Calculations on the Cl interstitial (Cl_{i}) in Pd (space group Fm-3m, No. 225) (in equilibrium with Cl2 at 1 bar, compound phases excluded) with r²SCAN (remark: not checked against measurements; run without spin, though r2SCAN would give the crystal moments) yield a log10 of the equilibrium concentration of dissolved Cl in atoms per host atom at 100 °C of -47.1, a log10 of the equilibrium concentration of dissolved Cl in atoms per host atom at 400 °C of -28.3 and a log10 of the equilibrium concentration of dissolved Cl in atoms per host atom at 800 °C of -19.5. Calculations on a single gas-phase pair of neutral Fe and Cs atoms (pair energy minus the sum of the isolated-atom energies, lowest state found) with scalar-relativistic MP2 (remark: not checked against measurements; less sure, as one determinant describes the pair poorly; far from CCSD(T), as second order isn't enough) yield a two-body interaction energy at 1.8 Å separation of 3.834 eV. With BEEF-vdW on rev-vdW-DF2 geometries, we obtain for an ordered monolayer of the phosphonic acid C6H7O3P (R-PO(OH)2 → RPO3H* + H*, R = phenyl, H* on a surface anion) on bare α-Al2O3(0001) (5.11 molecules per nm², 2 per cell) (remark: not checked against measurements; protons moved, so the layer isn't quite the equation's product; includes a rearrangement of the surface) a reaction energy per molecule relative to the uncoated surface and gas-phase molecules (negative = favorable) of -2.88 eV. Calculations on an adsorbed N atom on the Cu(100) surface (N areal density 1.7 nm⁻², minimum-energy site) with r²SCAN+rVV10 on rescaled rev-vdW-DF2 geometries (remark: the same calculation in rev-vdW-DF2 missed its lab check on pure metals) yield a ΔE_N = E(N*) + (3/2) E(H2, gas) − E(*) − E(NH3, gas) of 1.29 eV. Calculations on an isolated slab with 5 metal-atom layers built from bulk P21/c HfO2 in the (-111) orientation (1 HF adsorbed on each surface per 44 Å² cell) with r²SCAN+rVV10 (remark: not checked against measurements; sensitive to the arrangement of H; the k-mesh can miss a band edge) yield an E_EA from the bulk CB edge on the high-vacuum-level side of the film of 3.04 eV and an E_ea relative to the bulk conduction-band edge (face with the lower vacuum energy) of 2.31 eV. Calculations on the (10-12) facet of TaSi2, Si-terminated, with adsorbed Si atoms (surface cell area 1.53 nm²) with r²SCAN+rVV10//rev-vdW-DF2 (remark: not checked against measurements; lies above a mixture of thinner and denser layers in rev-vdW-DF2) yield an average formation energy per adsorbate at a coverage of 2.0 nm⁻², relative to gas-phase SiH4 and H2 of -0.28 eV. With r²SCAN+rVV10, we obtain for a stack of α-In2Se3 (fourfold side up), α-In2Se3 (fourfold side down) and α-In2Se3 (fourfold side down) (bottom to top) in AcBbA BcCaB CaAbC stacking (stacking sequence read from the bottom up, capital letters denote anions) (remark: not checked against measurements; rough, as the gap is nearly or fully closed) an E_b per interface of 15.58 meV Å⁻², an electrostatic potential jump from the vacuum below to the vacuum above of -854.4 mV and an OOP 2D polarization (positive when pointing up) of -7.565 pC/m. With HSE06, we obtain for Au substituting for Ga (Au_{Ga}) in InGaZnO4 (space group P2/m, No. 10) (Ga and Zn ordered in rows, charge +1, spin 1/2, about Cs symmetry, nucleus: Ga with 5 O at 1.89 to 2.10 Å, 2.1 Å from the atom with the most spin) (remark: the isotropic part lacks core polarization) a gallium-69 contact hyperfine constant of -42.8 MHz and a b(⁶⁹Ga) (axial hf term, A∥ = a + 2b) of -0.37 MHz. With LDA, we obtain for Ca-Ta co-doped wurtzite AlN with 4.17% Ca and 2.08% Ta on the cation sites (zero pressure, one Al45Ca2TaN48 SQS, single-domain state) (remark: the same calculation in r2SCAN+rVV10 missed its lab check) a piezoelectric strain coefficient d33 of 7.7 pm/V, a piezoelectric strain coefficient d31 of -3.1 pm/V, a piezoelectric strain coefficient d15 of -3.5 pm/V and a clamped-film piezoelectric coefficient d33,f along c of 5.41 pm/V. Calculations on an O atom (neighbours Zn at 2.05 Å (which has 4 O), Zn at 2.07 Å (4 O), In at 2.26 Å (6 O), In at 2.37 Å (6 O); 3.35 Å from the defect) at an O vacancy holding one H (charge -1; as H on metal; the missing O was bonded to 4 In; nearest metals In at 1.9 Å, In at 2.1 Å, In at 2.3 Å, In at 2.6 Å and Zn at 3.1 Å) in amorphous In-Zn oxide (In:Zn = 1:1) with LAK ΔSCF on r²SCAN geometries (remark: not checked against measurements; a learned potential made the glass; it may ionize in a larger cell; metals trap two of the electrons, and in HSE06 such forms are almost never as stable as charge +1; without the cell's charged background, about 0.2 eV higher per unit of positive charge) yield a ΔE_B(O 1s) with respect to the pristine-film O average of -0.74 eV. With rev-vdW-DF2//r²SCAN+rVV10, we obtain for the reaction SiCl2(g) + Cl* → SiCl3* (insertion in a surface bond) at a surface Si atom on Cl-terminated Si(001)-(2×1) (2.36 nm² surface cell) (remark: not checked against measurements) an E_ads of the unreacted molecule (negative = bound) of -0.26 eV and a reaction energy ΔE, separated reactants → product of -1.31 eV. Calculations on As on Si's site next to a vacancy of Si in 4H-SiC (space group P63mc) (4H polytype, charge -2, spin 1/2, on the quasi-cubic site of Si and the quasi-cubic site of Si, about C1 symmetry, nucleus: Si with 4 C at 1.83 to 1.91 Å, 1.83 Å from the atom with the most spin) with r²SCAN on HSE06 geometries yield a spin-up minus spin-down electron count in the atom's Voronoi cell of 0.003 electrons.